Calculated properties

Calculations on AlB2N3 (I-4m2) (+2.25% biaxial strain in the (110) plane) with GGA-PBEsol yield a calculated minimum direct energy gap of 3.503 eV.
Calculations on Cu6TaVTe8 (P-4m2) with DD-r2SCANH yield a calculated minimum direct energy gap of 1.580 eV.